DFT results

Compound; Space group; Case; Theory; Conduction band minimum below the vacuum level [eV]
YGaAlN3 (100) surface; P2_1, #4; t_film = 5.1 Å; HSE06@PBE; 1.71